Calculated properties

crystal & symmetry & method & remark & energy of mixing ΔE_mix (reference states: Cs₄IrO₄ and Cs₄IrS₄, both in space group C2/m) [meV atom⁻¹] \\
\hline
Cs4IrSO3 & Cm & DFT-HSE06 & doubtful: it includes the strain energy of another functional's geometry & 17.15 \\